r2SCAN on HSE06 geometries run on wurtzite GaN (P63mc), Be on Ga's site next to Mn on Ga's site, charge -1, spin 2, about Cs symmetry, nucleus: Ga with 4 N at 1.95 to 1.96 Å, 3.18 Å from the atom with the most spin finished: nuclear quadrupole coupling constant (NQCC) of gallium-69 = 3.13 MHz, net unpaired spin inside the atomic Voronoi polyhedron = 0.003 electrons